RPBE run on HfWVC3 (P-3m1, No. 164), P-3m1 ordering, 33% unlike pairs (remark: doubtful: it includes the strain energy of another functional's geometry) finished: energy relative to the P3m1 order = 4.847 meV/atom
r2SCAN run on CsRbZrF6 (P-3m1, No. 164), P-3m1 ordering, 100% unlike pairs (remark: doubtful: it includes the strain energy of another functional's geometry) finished: energy relative to the P3m1 order = -0.040 meV/atom